Simulation summary

r2SCAN+rVV10 run on clean InAs(111)B-2×2, reaction InCH3(g) → InCH3* (adsorption of a growth species), 1.92 nm² cell (remark: not checked against measurements; includes a rearrangement of the surface) finished: adsorption energy E(surface + adsorbate) − E(surface) − E(free adsorbate) = -1.70 eV
harmonic transition-state theory on rev-vdW-DF2 run on reaction Hf(MeCp)(CH3)* → Hf(CH3)* + (MeCp)* on Si-terminated HfSi(210) (axes b < c < a) (remark: this method missed its lab check on barriers) finished: log10 k_f(200 °C) in s⁻¹ = -10.2, log10 k_f(300 °C) in s⁻¹ = -6.2, log10 k_f(400 °C) in s⁻¹ = -3.3, base-10 logarithm of the per-site reverse rate constant in s⁻¹ at 300 °C and unit coverages = 6.2
DFT-r2SCAN run on Ta2AlC (tantalum aluminum carbide) [P63/mmc], F trapped at a vacancy of Al, F coordinated by 2 Al and 2 Ta finished: ħω_min of the three F normal modes (frozen host) = 27 meV, energy quantum of the second-highest of the three localised fluorine vibrations with the host held fixed = 31 meV, highest vibrational mode energy ħω of F (host atoms fixed) = 45 meV
HSE06-D3(BJ)//r2SCAN+rVV10 run on H-terminated Ge(111) (one H per surface Ge atom), etch step (*Ge)GeF3 + HF(g) + HF(g) → *GeH + GeF4(g) + HF(g) (HF breaking the last Ge-Ge back bond, with a second HF as the proton's relay; once the site has reacted with 2 HF), 1.25 nm² surface cell (remark: its k-points omit Γ, so the gap may be too wide; may include the relief of strain in an etched pit; other bonds change too; the product probably lies well above its usual form) finished: theoretical E_g (thin slab with surface states, after the step, any gaseous product desorbed) = 1.79 eV, highest occupied energy level of the slab relative to vacuum after the reaction step and removal of any gaseous product = -4.82 eV, position of the slab's lowest empty electronic level after the step and loss of any gaseous product (vacuum level set to zero) = -3.03 eV
r2SCAN with semicore states run on amorphous In-Ga-Zn oxide (In:Ga:Zn = 10:1:1), Ga atom (bonded to 4 O at 1.80 to 1.90 Å), defect-free, quenched sample 6 (remark: such values missed their lab check; a learned potential made the glass; the sign means little, as η is near 1) finished: NQCC C_Q for Ga-71 = 12.9 MHz
PBEsol ΔSCF on r2SCAN+rVV10 geometries run on clean (100) facet of the cubic polymorph of TaN (distorted structure), C atom (bonded to H, 2 C and Mg, and to Ta of the surface; C-C 1.57 to 1.63 Å, C-Mg 2.20 Å, C-surface Ta 2.38 Å; one of 2 alike) of intact adsorbed MgCp2, adsorption density 0.65 nm⁻² (remark: its lab check passed, but had no case like this; the thin slab distorts; the surface is metastable, as it has a lower form; partly dissociated, with a bond stretched by over 18%; the slab is probably too thin, so it may be 0.4 eV off) finished: C 1s binding energy (referenced to the Fermi level, calibrated to one measured line) = 284.32 eV
rev-vdW-DF2 run on amorphous InGaZnO4 with 6.9 OH/nm², band of the Ga-O stretch of OH bonded to Ga (mixed with the bend of OH bonded to two Zn; the lower in wavenumber of 2 such; one mode per cell) at the reacting site before the step O-HfCl3* + H2O → O-HfCl2(OH)* + HCl (earlier: HfCl4 binds at O-H and loses Cl as HCl), cell area 1.2 nm² (remark: not checked against measurements; one small patch, and a learned potential made the glass; other bonds also changed, which the equation doesn't show) finished: surface-normal component of the infrared intensity per cell = 20 km/mol
PBEsol on HSE06 geometries run on monoclinic zirconium oxide, Ta–Ca complex (Ta_Zr–Ca_Zr), charge -2, spin 1/2, about C1 symmetry, nucleus: Zr with 7 O at 2.06 to 2.27 Å, 3.43 Å from the atom with the most spin (remark: not checked against measurements) finished: C_Q(⁹¹Zr) = -22.4 MHz
DFT-HSE06 run on C on N's site with added H near the interface of Al2O3 on GaN(0001), 4.1 Å into the GaN from interface 1, the Ga face, (0001), of GaN against Al2O3 (remark: one site in one model) finished: net spin magnetic moment in charge state 0 = 0.00 μ_B
optB86b-vdW run on bilayer of GaSe-type Ga2SSe (Se-Ga-Ga-S from the bottom) on GaS in AbbA AccA stacking, sites labeled bottom to top, uppercase for anions and lowercase for cations, strained to the same lattice parameter (remark: not checked against measurements) finished: electrostatic potential difference (vacuum above minus vacuum below) = -271.4 mV
RPBE//rev-vdW-DF2 run on reaction Rh(acac)3* → Rh(acac)2* + acac* on Rh(111) predosed with 0.6 acac per nm², 1.57 nm² cell, acac: acetylacetonate (remark: any barrier to entering the layer is left out; an earlier saddle may be higher) finished: TS energy vs. gas-phase reactant = 3.50 eV
DFT-r2SCAN run on titanium silicocarbide (Ti3SiC2) [P63/mmc], interstitial Re (Re_i) diffusion finished: q_Bader(Re) at the transition state = -1.40 e, local magnetic moment on Re in the transition state = 0 μ_B, V_rel (saddle point) = 15.8 Å3, minimum Re-Si distance at the transition state = 2.34 Å, minimum Re-Ti distance at the transition state = 2.52 Å
ωB97M-V/SMD//B3LYP-D4 run on first transition state of Si-O bond breaking in the aqueous etching of SiO2 by HF (modeled with the Si(OH)F2-OSiH3 cluster), 4 further explicit waters, etchant at 1 mol/L, associative path; at this point: Si-F forms and H transfer finished: Wiberg index of the scissile Si–O bond to the leaving group = 0.75, q_IAO(central Si) = 2.03 e, leaving-oxygen IAO charge = -1.02 e, Wiberg bond order of the Si–F bond being formed = 0.17
HSE06 on r2SCAN+rVV10 geometries run on B1-phase GaN with Mg occupying 8.33% and Ge occupying 8.33% of cation sites, fully relaxed, single Ga40Mg4Ge4N48 SQS (remark: this method missed its lab check) finished: theoretical E_gap (counting any defect levels) = 2.04 eV
RPBE//rev-vdW-DF2 run on the reaction Ni(CH2CHCH2)(Cp)* → Ni(CH2CHCH)(Cp)* + H* on Al/Ni-terminated NiAl(110) precovered with 5.3 CH3 per nm², 0.94 nm² cell (remark: the reactant is unbound in this method, so this means little) finished: forward activation barrier from the adsorbed reactant = 1.68 eV
binary-encounter-Bethe (BEB) theory on G0W0 levels//ωB97X-D3(BJ) run on gaseous CHCl, name: chloromethylene (remark: not checked against measurements; a ground state's spin is unsure) finished: electron energy E_max at peak ionization cross section = 70 eV
r2SCAN+rVV10 run on (101)-oriented alpha-cristobalite SiO2 with a silanol number of 4.9 OH/nm2 (all single silanols), reaction Si-O-H* + InMe3 → Si-O-InMe2* + CH4 (next cycle's ligand exchange; following O-H* + SiCl4 → O-SiCl3* + HCl and then O-SiCl3* + H2O → O-SiCl2(OH)* + HCl and then O-SiCl2(OH)* + H2O → O-SiCl(OH)2* + HCl and then O-SiCl(OH)2* + H2O → O-Si(OH)3* + HCl; the grafted Si is bonded to one O of the surface), 1.63 nm² supercell finished: product bond length r(In–O) for the newly formed bond = 2.09 Å
r2SCAN on r2SCAN+rVV10 geometries run on fluorinated monoclinic HfO2(-111) with a surface F density of 18.3 × 10¹⁴ cm⁻², surface F atom (bonded to Hf; 0.5 Å below the adsorbate-free surface's top heavy atom) beside intact adsorbed HNMe2, adsorption density 0.76 nm⁻² (remark: the surface is metastable, as it has a lower form; a bond of the surface opens) finished: F Bader charge (ground state) = -0.68 e, net Bader charge of the core-ionized fluorine atom, core-hole charge included = 0.04 e
DFT-HSE06 run on cubic cerium(IV) oxide, Ce-site Ir (Ir_Ce) (remark: spin-orbit coupling matters here, and is left out; less sure for a partly filled d or f shell; r2SCAN misplaces the host's 4f levels; the host's gap may be too narrow) finished: (4+/2+) transition level above the valence band = 1.31 eV, (4+/2+) transition level below the conduction band = 2.32 eV, (0/-) acceptor level above the valence band = 2.38 eV, (0/-) acceptor level below the conduction band = 1.25 eV
r2SCAN+rVV10 on rev-vdW-DF2 geometries run on H-terminated Si(111) (one H per surface Si atom), ordered monolayer of the alkene C8H7F9 (Si-H* + R-CH=CH2 → Si-CH2CH2R*, R = 1H,1H,2H,2H-perfluorohexyl), Γ = 2.23 molecules nm⁻², 2/cell (remark: not checked against measurements) finished: monolayer formation energy per molecule from the uncoated substrate and the vapor (negative values favorable) = -1.95 eV
r2SCAN+rVV10//rev-vdW-DF2 run on the reaction Si3H8* → SiH3SiHSiH3* + H* on Co/Si-terminated CoSi(100) precovered with 3.4 CO per nm², 1.17 nm² cell (remark: the same calculation in rev-vdW-DF2 missed its lab check on clean surfaces' barriers; it may split as it lands; the barrier may be too low, as DFT didn't follow the whole path; the slab's lower magnetic state isn't used) finished: forward activation barrier from the adsorbed reactant = 0.19 eV
B3LYP-D4/C-PCM run on aqueous-phase Sc–N bond scission by HF + H3O⁺ in the ScN model cluster ScCl2(H2O)-NHSc(OH)2(H2O), via initial addition of the incoming ligand to the metal, 1 M etchant as a preformed complex, 3 added explicit waters (remark: this method missed its lab check; a structure keeps a stray imaginary mode; rough, as its top isn't a saddle; the metal has fewer neighbors than in many solids, so may react far more easily than its film; the metal may hold too few waters; ωB97M-V's barriers on metals are below measured ones; forms with a further bridge, which can be much lower, were left out) finished: free energy rise between the two structures that determine the ωB97M-V barrier (25 °C) = 64.3 kJ/mol
HSE06 on r2SCAN geometries run on a-InZnO (In:Zn = 2:1), O atom (bonded to 3 In and 1 Zn; 2.83 Å from the defect) at interstitial H (charge -1; as H on metal; nearest metals Zn at 1.6 Å, Zn at 2.4 Å, In at 2.7 Å, In at 3.3 Å and In at 3.4 Å) (remark: such values missed their lab check; a learned potential made the glass; usually not the lowest form at this charge) finished: ¹⁷O NMR quadrupolar coupling parameter C_Q = 3.65 MHz
DFT-PBEsol run on cation-deficient rocksalt ZnO with 8.33% Al and 4.17% compensating vacancies on the cation sublattice, fully relaxed, single Zn42Al4O48 SQS (remark: the same calculation in r2SCAN+rVV10 missed its lab check) finished: energy relative to the wurtzite phase = 156.6 meV per formula unit
r2SCAN+rVV10 on rescaled r2SCAN geometries run on Ta4N5 [I4/m], B migration by the interstitial mechanism (remark: not checked against measurements; one hop wasn't confirmed by a DFT saddle, so a barrier may be higher; a lower path may have been missed) finished: classical migration barrier in the [001] direction (no zero-point correction) = 2.31 eV, activation energy for migration parallel to [001] including r2SCAN zero-point energy = 2.30 eV
optB88-vdW on rev-vdW-DF2 geometries run on (0001) face of bare rhenium, ordered monolayer of the phosphonic acid C6H7O3P (R-PO(OH)2 → RPO3H* + ½ H2, R = phenyl), Γ = 4.36 molecules nm⁻², 2/cell (remark: not checked against measurements; noisy by about 0.05 eV) finished: WF of the uncoated surface = 5.26 eV
r2SCAN ΔSCF run on α-SnO [P4/nmm], F on O's site next to K on Sn's site, charge 0, atom: O with 3 Sn at 2.13 to 2.15 Å and 1 K at 2.59 Å, 2.6 Å from the defect (remark: such values missed their lab check) finished: O 1s XPS chemical shift relative to the defect-free host = -0.38 eV, initial-state O 1s binding-energy shift with respect to the pristine crystal = -0.53 eV, screening contribution to the O 1s binding-energy shift with respect to the pristine crystal = 0.15 eV
DD-PBE0 on HSE06 geometries run on rutile (titania), Ti-site Y (Y_Ti), charge 0, spin 1/2, about C1 symmetry, nucleus: Ti with 6 O at 1.83 to 2.11 Å, 2.11 Å from the atom with the most spin finished: ⁴⁷Ti isotropic hyperfine coupling constant = 2.66 MHz, A_dip(⁴⁷Ti) (A∥ = A_iso + 2A_dip) = -0.18 MHz, spin-up minus spin-down electron count in the atom's Voronoi cell = -0.019 electrons
rev-vdW-DF2//r2SCAN+rVV10 run on SnF4 (bulk) [I4/mmm], etch reaction SnF4(s) + H2O(g) → SnF3(OH)(g) + HF(g) (remark: only r2SCAN+rVV10 has a lab check's verdict) finished: ΔE_overall per atom removed = 1.66 eV
r2SCAN + harmonic transition-state theory run on a regular Si-Si bond near the interface of SiO2 on Si(001) (model 3), 1.6 Å into the Si from interface 1, total charge 0, reaction: Si-Si + NH3 → Si-NH2 + H-Si (remark: one path at one site in one model; more than one step, with one saddle converged; only H's modes are counted; no tunnelling; not checked against measurements) finished: forward H/D kinetic isotope effect at 125 °C = 4.7, forward H/D kinetic isotope effect at 400 °C = 2.6, reverse H/D kinetic isotope effect at 125 °C = 1.9, reverse H/D kinetic isotope effect at 400 °C = 1.6
B3LYP-D4/C-PCM with no outer waters run on aqueous [Ba(C4H4O6)(H2O)6], distorted tricapped trigonal prismatic, singlet, ligand bound by 2 alcohol OH and 1 carboxyl O, protonated at coordinated alcohol O ×2; ligand, in any protonation state: L-tartrate finished: bond length r(O-H) at the H bearing the most positive charge = 0.970 Å, vibrational ZPE = 604.5 kJ/mol, ligancy of Ba = 9
LAK on r2SCAN geometries run on BAs (F-43m) with 6.25% of the As atoms replaced by Se (2.3×10²¹ cm⁻³), non-SOC calculation, ordered array of neutral impurities, host at its undoped r2SCAN lattice constants (remark: the same calculation in HSE06 missed its lab check) finished: theoretical shift in band-gap energy when the undoped host is given as many electrons, balanced by a uniform positive background charge = -0.019 eV, electron optical effective mass (undoped host, same electron concentration, jellium background) = 0.419 m₀, unscreened plasma energy E_p of the undoped host with an equal conduction-electron density on a uniform positive background = 2.74 eV